First-principles data

According to PBEsol, monoclinic GeSi5Sn2 in Cm, monoclinic (+0.8% [001] uniaxial strain) has a maximum first-shell Sn–neighbour separation r_max of 2.694 Å and an avg. transverse strain εT of -0.234 %.